Calculated properties

| compound | symmetry | theory | result |
|---|---|---|---|
| Ta₂V₂WCr | P4mm | DFT (r2SCAN) | mean density of states in a window of roughly ±0.2 eV centred on E_F 1.115 states/eV per atom |
| ScYAuAg | F4̄3m | DFT (PBEsol) | mean density of states in a window of roughly ±0.2 eV centred on E_F 0.739 states/eV per atom; mean Fermi speed 3.926 10⁵ m/s; isotropic shear modulus μ (Hill approximation) 25.28 GPa; polycrystalline Young's modulus (Hill) 69.60 GPa; elastic stiffness c11 125.2 GPa; elastic stiffness c12 78.38 GPa |